Computed values

- orthorhombic Cs2PdPt2S4 (0 0 1) surface (space group Fddd, no. 70): r2SCAN+rVV10 ionization potential 3.40 eV
- trigonal Cs2CaTe2 (0001) surface (space group P-3m1, no. 164): r2SCAN+rVV10 ionization potential 1.67 eV
- orthorhombic PbSi2O5 (0 1 0) surface (space group Pmn21, no. 31): r2SCAN+rVV10 ionization potential 6.33 eV
- cubic CdO (1 0 0) surface (space group Fm-3m, no. 225): r2SCAN+rVV10 ionization potential 5.00 eV